compound & space group & functional & average nearest-neighbor distance at the 6-coordinate C site [angstrom] \\
\hline
SnC$_{3}$O$_{8}$ & C2/m & DFT (PBE) & 1.852 \\